Computed values

* low-density amorphous InGaZnO<sub>4</sub> (5.53 g/cm³), O atom (neighbours Ga at 1.80 Å (which has 4 O), Zn at 1.95 Å (4 O), In at 2.08 Å (3 O); 1.72 Å from the defect) at an O vacancy (charge 0; the missing O was bonded to 3 In and 1 Ga; nearest metals In at 2.2 Å, Ga at 2.2 Å, In at 2.4 Å, In at 2.8 Å and In at 3.0 Å): LAK with a full core hole on r²SCAN geometries (remark: such values missed their lab check; a learned potential made the glass) E<sub>onset</sub>(with defect) − E<sub>onset</sub>(without defect) for the same atom's O K-edge absorption 0.61 eV, E<sub>centroid</sub>(with defect) − E<sub>centroid</sub>(without defect) for the same atom's O K-edge absorption 0.02 eV